According to optPBE-vdW, Pb2FeH6 (#225) (remark: doubtful: it includes the strain energy of another functional's geometry) has a ΔEf of 0.20 eV/atom.
According to MACE-MPA-0 (machine-learned potential), CdGa4Sb4S (#160) has a ΔEf of -0.25 eV/atom.
According to HSE06 hybrid DFT, NiPd2Fe (#123) (remark: doubtful: it includes the strain energy of another functional's geometry) has a ΔEf of -0.30 eV/atom.
According to SevenNet-l3i5 (machine-learned potential), boron monosulfide (#194) (remark: doubtful: it includes the strain energy of another functional's geometry) has a ΔEf of 1.19 eV/atom.
At the optPBE-vdW level, Mg3Y2Lu2Co2 (#12) (ordering with C2/m symmetry, 75% of pairs unlike) (remark: doubtful: it includes the strain energy of another functional's geometry) shows a ΔEf of -0.18 eV/atom.
At the DFT-LDA level, Y4PSb3 (#65) (remark: doubtful: it includes the strain energy of another functional's geometry) shows a ΔEf of -1.31 eV/atom.
At the r2SCAN meta-GGA level, Al5N3PAs (C222) shows a ΔEf of -0.99 eV/atom.
According to HSE06 hybrid DFT, Cu3FeS4 (#121) (remark: doubtful: it includes the strain energy of another functional's geometry) has a ΔEf of -0.30 eV/atom.
At the HSE06 hybrid DFT level, Hf4TaSe5Te5 (P3m1) (remark: doubtful: it includes the strain energy of another functional's geometry) shows a ΔEf of -1.12 eV/atom.
According to MACE-MPA-0+D3(BJ) (machine-learned potential), P8TeSe11 (#1) has a ΔEf of 0.03 eV/atom.
According to DFT (PBEsol), ZrScTi2Ni8Al4 (I4/mmm) has a ΔEf of -0.64 eV/atom.
According to AM05, Mg4HgO5 (#12) has a ΔEf of -2.23 eV/atom.